BaCeI4 (C2/c) / r2SCAN+U / Ce–I nearest-neighbor distance 3.37 Å / Ba–I nearest-neighbor distance 3.52 Å
Cr2N (P-31m) / r2SCAN / Cr–N nearest-neighbor distance 1.97 Å
Mg2(PO4)(OH) (Pnma) / r2SCAN / H–O nearest-neighbor distance 0.97 Å / P–O nearest-neighbor distance 1.51 Å / Mg–O nearest-neighbor distance 1.92 Å
Gd2OS2 (P2_1/c) / r2SCAN / Gd–O nearest-neighbor distance 2.28 Å / Gd–S nearest-neighbor distance 2.78 Å